Simulation summary

Q: What does r2SCAN meta-GGA give for BaCu2Se2 (space group I4/mmm) (-0.5% biaxial strain in the (001) plane)?
A: The mean electron effective mass is 0.25 electron masses.

Q: What does r2SCAN meta-GGA give for CdAl2S4 (space group Fd-3m) (on the lattice of ZnAl2S4)?
A: The mean electron effective mass is 0.42 electron masses.

Q: What does DFT (PBE) give for perovskite KTO (pressure: 20 GPa)?
A: The mean electron effective mass is 0.38 electron masses.
When KTaO3 (perovskite, Pm-3m) at ambient pressure is measured, the electron mass is 0.8 m_e (density-of-states, Seebeck coefficient).

Q: What does RPBE give for ordered In0.5Al0.5Sb (space group P3m1, No. 156)?
A: The mean electron effective mass is 0.06 electron masses.